First-principles data

| formula | space group | case | functional | remark | result |
|---|---|---|---|---|---|
| surface step Al(CH3)3* + RhF6* → Al(CH3)3F* + RhF5* on the Al/Rh-terminated (110) face of RhAl | - | - | optB88-vdW//rev-vdW-DF2 | the same calculation in rev-vdW-DF2 missed its lab check; a lower minimum lies just before the saddle; further bonds break past the saddle; the top lies below the separated reactants or products | activation barrier from the separately adsorbed reactants -1.20 eV |
| H-covered 4H-SiC(0001) with bilayer steps | - | band of the bend of SiH bonded to three C (2 modes per cell) at the reacting site before the step H* + H* → H2(g) (at an atom of a step's edge and the lower terrace's nearest (C-H and Si-H); with very narrow terraces), 2.6 nm² cell | rev-vdW-DF2 | less sure, as it couples to atoms that were held | harmonic wavenumber (intensity-weighted mean) 782 cm-1 |
| polar orthorhombic (Pca21) ZrO2 with Ga on 3.12% of the cation sites, Sc on 3.12% of the cation sites and compensating vacancies on 1.56% of the O sites | - | stress-free, one quasi-random Zr30GaScO63 cell, single domain, axis 1 the long one and 3 along the polarization as counted from fluorite | LDA | not checked against measurements | elastic constant C11 369 GPa; elastic constant C22 389 GPa; elastic constant C33 383 GPa; elastic constant C23 135 GPa; elastic constant C13 124 GPa; elastic constant C12 158 GPa |
| Ni2Si | Pnma, no. 62 | Ge-on-Si substitution (Ge_Si) | PBEsol + defect scattering theory | not checked against measurements | residual resistivity in the dilute limit (averaged over directions) 0.362 μΩ cm per at.% |
| clean GaN(000-1) surface with gallium adatoms in a (2×2) arrangement | - | neutral Si atom on Ga's site, slab model with a 1.05 nm² lateral cell | r2SCAN+rVV10 | the polar slab has an unscreened field; the reference has a trapped carrier, so it depends on that one's depth | mean length of the Si atom's bonds to the host (in an adatom's place) 2.20 Å; mean length of the Si atom's bonds to the host (in the second atomic layer) 1.76 Å; mean length of the Si atom's bonds to the host (in the fourth atomic layer) 1.77 Å; mean length of the Si atom's bonds to the host (in the sixth atomic layer) 1.77 Å |
| the reaction CH3F* → CH3* + F* on Si-terminated MnP-type RhSi(011) (axes b < a < c) | - | - | harmonic transition-state theory on optB88-vdW//rev-vdW-DF2 | the same calculation in rev-vdW-DF2 missed its lab check on barriers; a structure isn't fully relaxed | log10 of the forward rate constant in s⁻¹ (200 °C) 8.5; log10 of the forward rate constant in s⁻¹ (300 °C) 9.2; log10 of the forward rate constant in s⁻¹ (400 °C) 9.7; log10 of the backward rate constant in s⁻¹ (300 °C, per site at unit coverages) -13.3; log10 of the reaction probability per collision from the gas (300 °C) -2.6 |
| the reaction Pt(CH3)3(Cp)* + H* → Pt(CH3)2(Cp)* + CH4* on Si-terminated PtSi(011) (axes b < a < c) | - | - | rev-vdW-DF2 | this method puts whole depositions too far uphill | reaction energy (each species adsorbed separately) -1.91 eV |
| amorphous In-Ga-Zn oxide (In:Ga:Zn = 1:1:2) | - | Zn atom (bonded to 4 O; 3.84 Å from the defect) at an O vacancy (charge 0; the missing O was bonded to 1 In, 1 Ga and 2 Zn; nearest metals Zn at 1.6 Å, In at 1.9 Å, Zn at 2.3 Å, Ga at 2.5 Å and Zn at 3.2 Å) | HSE06 on r2SCAN geometries | such values missed their lab check; a learned potential made the glass; it may ionize in a larger cell; includes a lasting rearrangement of the glass; the sign means little, as η is near 1 | quadrupole coupling C_Q of ⁶⁷Zn 20.9 MHz |